Calculations on Sn₆AgNi₂ (C2/m, #12) with LDA (remark: doubtful: it includes the strain energy of another functional's geometry) yield a formation energy of -0.01 eV per atom. With PBEsol+D3, we obtain for NaInO2 (R-3m) a formation energy of -1.86 eV per atom. With WC, we obtain for CdHgMg₂Te₄ (P3m1, #156) a formation energy of -0.54 eV per atom. With r²SCAN, we obtain for Pt₃Pd₉Hf₂Sc₂ (Cm, #8) a formation energy of -0.98 eV per atom. With HSE06, we obtain for IrSb₂ (Fm3̄m, #225) (remark: doubtful: it includes the strain energy of another functional's geometry) a formation energy of -0.26 eV per atom. Calculations on VZr₄N₅ (R3̄m, #166) with BEEF-vdW yield a formation energy of -1.49 eV per atom. Calculations on Ca2ZrTiO6 (P4/mmm) with revTPSS yield a formation energy of -3.12 eV per atom. Calculations on HfSnS₃Te (P3m1, #156) with PET-OMAD-S (machine-learned potential) (remark: doubtful: it includes the strain energy of another functional's geometry) yield a formation energy of -0.88 eV per atom. With PET-OMat-S (machine-learned potential), we obtain for Mo₂W₃N₅ (Cm, #8) a formation energy of -0.29 eV per atom. With PBEsol, we obtain for PdFeB₂ (Imma, #74) (ferromagnetic configuration) a formation energy of -0.19 eV per atom. Calculations on Hf3Ta3GeSi2 (P-62m) with LDA yield a formation energy of -0.57 eV per atom. Calculations on Al₄CuSb₄Te (Cm, #8) with r²SCAN (remark: doubtful: it includes the strain energy of another functional's geometry) yield a formation energy of -0.20 eV per atom. With HSE06, we obtain for HgEu (Pm3̄m, #221) (starting from the CsCl-type structure) (remark: doubtful: it includes the strain energy of another functional's geometry) a formation energy of -0.53 eV per atom. Calculations on AgNi₂RhMg₄ (R3̄m, #166) with SCAN (remark: doubtful: it includes the strain energy of another functional's geometry) yield a formation energy of -0.27 eV per atom. With HSE06, we obtain for AgLaCaS₂Se (Cmcm, #63) a formation energy of -1.71 eV per atom. With r²SCAN, we obtain for NbTa₄C₅ (I4/m, #87) a formation energy of -0.74 eV per atom.